{"compound": "natisite-type Li2TiGeO5", "method": "PBE0", "enthalpy of formation [eV atom⁻¹]": -2.44}